Simulation summary

formula	symmetry	method	mean distance from the Ti site to its 7 nearest neighbours [Å]
Ti4Pd3Au	Pm	r2SCAN	2.756